At the DFT-r2SCAN level, PdLi₂GeO₄ in Pnnm shows a magnetic moment of 0.0 μ_B/atom. According to DFT-r2SCAN, Ru₂AcP₂ in I4/mmm has a magnetic moment of 0.0 μ_B/atom.